First-principles data

| compound | space group | system | method | remark | result |
|---|---|---|---|---|---|
| orthorhombic InMgZr₂ | Pmmm | at the lattice parameters of Zr₂ZnIn | HSE06 | - | N(E) within ~0.2 eV of EF 0.508 states/eV per atom; average band velocity magnitude at EF 4.518 10⁵ m/s |
| orthorhombic AuZnPd₂Sc₂ | Amm2 | - | r2SCAN+SOC | - | N(E) within ~0.2 eV of EF 0.441 states/eV per atom |
| La4Se3S | Pm-3m | on the lattice of Y4Se3S | revTPSS | doubtful: the k-mesh, or the interpolation on it, may be too coarse | N(E) within ~0.2 eV of EF 0.417 states/eV per atom |
| tetragonal CaGeO | P4/nmm | - | SCAN | - | N(E) within ~0.2 eV of EF 0.202 states/eV per atom |
| orthorhombic Al₇Ag | Cmmm | - | HISS | - | N(E) within ~0.2 eV of EF 0.275 states/eV per atom |
| rhombohedral AgPd₂B | R3m | - | AM05 | - | N(E) within ~0.2 eV of EF 0.239 states/eV per atom; average band velocity magnitude at EF 8.085 10⁵ m/s |
| trigonal Au₂MgBaSi₂ | P3̄m1 | - | r2SCAN+D3(BJ) | - | N(E) within ~0.2 eV of EF 0.399 states/eV per atom |
| LaScAsTe | R3m | - | HISS | - | N(E) within ~0.2 eV of EF 0.567 states/eV per atom; average band velocity magnitude at EF 3.508 10⁵ m/s |